an isolated pair of neutral He and Rh atoms, lowest electronic state found, relative to the separate atoms by scalar-relativistic LDA (remark: not checked against measurements) → pair potential V(r) at r = 0.7 Å 64.10 eV, pair potential V(r) at r = 0.8 Å 37.64 eV, pair potential V(r) at r = 0.9 Å 22.07 eV, pair potential V(r) at r = 1 Å 12.68 eV, pair potential V(r) at r = 1.1 Å 7.023 eV, pair potential V(r) at r = 1.2 Å 3.662 eV
isolated neutral P–As atom pair, most stable electronic state found, E = 0 for the dissociated atoms by scalar-relativistic LDA (remark: not checked against measurements) → pair potential V(r) at r = 1.8 Å -4.954 eV, pair potential V(r) at r = 2 Å -5.700 eV
an isolated pair of neutral Sr and Ta atoms, lowest electronic state found, relative to the separate atoms by scalar-relativistic MP2 (remark: not checked against measurements; lacks spin-orbit coupling, which matters here) → pair potential V(r) at r = 1.8 Å 7.271 eV, pair potential V(r) at r = 2 Å 2.992 eV, pair potential V(r) at r = 2.6 Å 0.013 eV
isolated neutral S–Ca atom pair, most stable electronic state found, E = 0 for the dissociated atoms by scalar-relativistic LDA (remark: not checked against measurements) → pair potential V(r) at r = 1.6 Å 3.646 eV, pair potential V(r) at r = 1.8 Å -1.541 eV, pair potential V(r) at r = 2 Å -3.899 eV
isolated neutral P–Cl atom pair, most stable electronic state found, E = 0 for the dissociated atoms by scalar-relativistic Hartree-Fock (remark: not checked against measurements) → pair potential V(r) at r = 1 Å 75.76 eV, pair potential V(r) at r = 1.1 Å 48.39 eV, pair potential V(r) at r = 1.2 Å 29.74 eV, pair potential V(r) at r = 1.3 Å 17.50 eV, pair potential V(r) at r = 1.4 Å 9.658 eV, pair potential V(r) at r = 1.5 Å 4.710 eV
isolated neutral Cl–Tc atom pair, most stable electronic state found, E = 0 for the dissociated atoms by scalar-relativistic Hartree-Fock (remark: not checked against measurements) → pair potential V(r) at r = 2 Å -1.535 eV
an isolated pair of neutral Be and K atoms, lowest electronic state found, relative to the separate atoms by scalar-relativistic r2SCAN (remark: not checked against measurements) → pair potential V(r) at r = 1.3 Å 10.12 eV, pair potential V(r) at r = 1.4 Å 7.505 eV, pair potential V(r) at r = 1.5 Å 5.804 eV, pair potential V(r) at r = 1.6 Å 4.665 eV, pair potential V(r) at r = 1.8 Å 3.072 eV, pair potential V(r) at r = 2 Å 1.887 eV
an isolated pair of neutral Rh and Cd atoms, lowest electronic state found, relative to the separate atoms by scalar-relativistic PBE0 (remark: not checked against measurements) → pair potential V(r) at r = 0.8 Å 588.4 eV, pair potential V(r) at r = 0.9 Å 360.0 eV, pair potential V(r) at r = 1 Å 230.3 eV, pair potential V(r) at r = 1.1 Å 150.0 eV, pair potential V(r) at r = 1.2 Å 98.23 eV, pair potential V(r) at r = 1.3 Å 64.29 eV
isolated neutral Mg–Os atom pair, most stable electronic state found, E = 0 for the dissociated atoms by scalar-relativistic r2SCAN (remark: not checked against measurements) → pair potential V(r) at r = 0.6 Å 727.7 eV, pair potential V(r) at r = 0.7 Å 427.1 eV, pair potential V(r) at r = 0.8 Å 264.4 eV
an isolated pair of neutral Cr and Xe atoms, lowest electronic state found, relative to the separate atoms by scalar-relativistic ωB97M-V (remark: not checked against measurements) → pair potential V(r) at r = 0.3 Å 8155.6 eV, pair potential V(r) at r = 0.35 Å 5519.3 eV, pair potential V(r) at r = 0.4 Å 3888.9 eV, pair potential V(r) at r = 0.45 Å 2815.1 eV, pair potential V(r) at r = 0.5 Å 2045.4 eV, pair potential V(r) at r = 0.6 Å 1110.5 eV
isolated neutral Mg–Ir atom pair, most stable electronic state found, E = 0 for the dissociated atoms by scalar-relativistic Hartree-Fock (remark: not checked against measurements) → pair potential V(r) at r = 0.25 Å 8739.6 eV, pair potential V(r) at r = 0.3 Å 5573.5 eV, pair potential V(r) at r = 0.35 Å 3739.8 eV, pair potential V(r) at r = 0.4 Å 2611.1 eV, pair potential V(r) at r = 0.45 Å 1866.8 eV, pair potential V(r) at r = 0.5 Å 1353.8 eV
isolated neutral Os–Pt atom pair, most stable electronic state found, E = 0 for the dissociated atoms by scalar-relativistic MP2 (remark: not checked against measurements; lacks spin-orbit coupling, which matters here; less sure, as one determinant describes the pair poorly) → pair potential V(r) at r = 2 Å -2.491 eV, pair potential V(r) at r = 2.2 Å -3.113 eV
isolated neutral Li–C atom pair, most stable electronic state found, E = 0 for the dissociated atoms by scalar-relativistic CCSD(T) (remark: not checked against measurements) → pair potential V(r) at r = 0.25 Å 342.8 eV, pair potential V(r) at r = 0.3 Å 231.4 eV, pair potential V(r) at r = 0.35 Å 160.3 eV, pair potential V(r) at r = 0.4 Å 113.8 eV, pair potential V(r) at r = 0.45 Å 82.60 eV, pair potential V(r) at r = 0.5 Å 61.40 eV
isolated neutral C–Na atom pair, most stable electronic state found, E = 0 for the dissociated atoms by scalar-relativistic MP2 (remark: not checked against measurements) → pair potential V(r) at r = 0.07 Å 8667.4 eV, pair potential V(r) at r = 0.1 Å 5172.7 eV, pair potential V(r) at r = 0.125 Å 3632.9 eV, pair potential V(r) at r = 0.15 Å 2670.7 eV, pair potential V(r) at r = 0.2 Å 1599.3 eV, pair potential V(r) at r = 0.25 Å 1063.2 eV
an isolated pair of neutral Al and Hf atoms, lowest electronic state found, relative to the separate atoms by scalar-relativistic LDA (remark: not checked against measurements; lacks spin-orbit coupling, which matters here) → pair potential V(r) at r = 0.9 Å 170.6 eV, pair potential V(r) at r = 1 Å 111.3 eV, pair potential V(r) at r = 1.1 Å 72.52 eV, pair potential V(r) at r = 1.2 Å 46.94 eV, pair potential V(r) at r = 1.3 Å 30.29 eV, pair potential V(r) at r = 1.4 Å 19.55 eV
isolated neutral Ti–Rb atom pair, most stable electronic state found, E = 0 for the dissociated atoms by scalar-relativistic MP2 (remark: not checked against measurements) → pair potential V(r) at r = 1.5 Å 19.00 eV, pair potential V(r) at r = 1.6 Å 13.18 eV, pair potential V(r) at r = 1.8 Å 6.393 eV, pair potential V(r) at r = 2 Å 3.335 eV
isolated neutral S–Pb atom pair, most stable electronic state found, E = 0 for the dissociated atoms by scalar-relativistic CCSD(T) (remark: not checked against measurements) → pair potential V(r) at r = 0.4 Å 3641.5 eV, pair potential V(r) at r = 0.45 Å 2596.2 eV, pair potential V(r) at r = 0.5 Å 1895.9 eV, pair potential V(r) at r = 0.6 Å 1080.4 eV, pair potential V(r) at r = 0.7 Å 647.0 eV, pair potential V(r) at r = 0.8 Å 392.6 eV
isolated neutral Mn–Ag atom pair, most stable electronic state found, E = 0 for the dissociated atoms by scalar-relativistic ωB97M-V (remark: not checked against measurements) → pair potential V(r) at r = 2 Å 1.224 eV, pair potential V(r) at r = 2.2 Å -0.070 eV, pair potential V(r) at r = 2.4 Å -0.597 eV
isolated neutral Sr–Ba atom pair, most stable electronic state found, E = 0 for the dissociated atoms by scalar-relativistic MP2 (remark: not checked against measurements) → pair potential V(r) at r = 0.8 Å 630.3 eV, pair potential V(r) at r = 0.9 Å 410.2 eV, pair potential V(r) at r = 1 Å 279.8 eV, pair potential V(r) at r = 1.1 Å 195.5 eV, pair potential V(r) at r = 1.2 Å 137.5 eV, pair potential V(r) at r = 1.3 Å 98.71 eV
isolated neutral Si–Os atom pair, most stable electronic state found, E = 0 for the dissociated atoms by scalar-relativistic PBE0 (remark: not checked against measurements; lacks spin-orbit coupling, which matters here) → pair potential V(r) at r = 0.9 Å 186.2 eV, pair potential V(r) at r = 1 Å 115.2 eV, pair potential V(r) at r = 1.1 Å 71.50 eV, pair potential V(r) at r = 1.2 Å 44.39 eV, pair potential V(r) at r = 1.3 Å 27.37 eV, pair potential V(r) at r = 1.4 Å 15.75 eV
an isolated pair of neutral Pd and Lu atoms, lowest electronic state found, relative to the separate atoms by scalar-relativistic PBE0 (remark: not checked against measurements) → pair potential V(r) at r = 1.4 Å 29.95 eV, pair potential V(r) at r = 1.5 Å 17.22 eV, pair potential V(r) at r = 1.6 Å 9.181 eV, pair potential V(r) at r = 1.8 Å 1.010 eV, pair potential V(r) at r = 2 Å -2.049 eV, pair potential V(r) at r = 2.2 Å -3.018 eV
an isolated pair of neutral Xe and Ir atoms, lowest electronic state found, relative to the separate atoms by scalar-relativistic MP2 (remark: not checked against measurements) → pair potential V(r) at r = 0.45 Å 6134.5 eV, pair potential V(r) at r = 0.5 Å 4428.3 eV, pair potential V(r) at r = 0.6 Å 2475.8 eV, pair potential V(r) at r = 0.7 Å 1432.5 eV, pair potential V(r) at r = 0.8 Å 856.3 eV, pair potential V(r) at r = 0.9 Å 533.0 eV
isolated neutral Ta–Ir atom pair, most stable electronic state found, E = 0 for the dissociated atoms by scalar-relativistic ωB97M-V (remark: not checked against measurements) → pair potential V(r) at r = 1 Å 277.5 eV
isolated neutral B–Si atom pair, most stable electronic state found, E = 0 for the dissociated atoms by scalar-relativistic LDA (remark: not checked against measurements) → pair potential V(r) at r = 0.3 Å 790.4 eV, pair potential V(r) at r = 0.35 Å 558.1 eV, pair potential V(r) at r = 0.4 Å 400.1 eV, pair potential V(r) at r = 0.45 Å 291.2 eV, pair potential V(r) at r = 0.5 Å 215.3 eV, pair potential V(r) at r = 0.6 Å 123.9 eV